Computed values

compound & symmetry & case & theory & result \\
\hline
Li4Ti7O16 & Pnnm & - & r2SCAN+U & rigidity modulus 58 GPa; Young's modulus 144 GPa \\
ZnHfF$_{6}$ & R-3 & - & HSE06 & calculated band gap E$_{g}$ 8.7 eV \\
BaAuO$_{2}$ & C2/m & - & r2SCAN & V/N 18 Å3/atom \\
Hf2AuAl3 & R-3m & - & r2SCAN & heat of formation -0.6 eV atom⁻¹ \\
Hg2InBr & Cmcm & (131) surface & r2SCAN+rVV10 & E$_{surf}$ 0.3 J/m2 \\
La3SnO6 & R-3 & interstitial H & r2SCAN, against HSE06's band edges & depth of the donor charge transition level from the CBM 1.87 eV; energy separation between the deepest defect level and the nearest band edge 1.44 eV; acceptor ionization energy ΔE$_{A}$ from the valence band edge 1.44 eV; ΔE$_{form}$(H_i, q = +1) at the VBM -0.92 eV \\
NaCuIn$_{4}$ & Cmcm & - & r2SCAN & magnetic moment per atom 0.0 Bohr magnetons per atom \\
Cs$_{2}$Mg$_{3}$SnP$_{4}$ & Ibam & - & r2SCAN & V/N 28 Å3/atom \\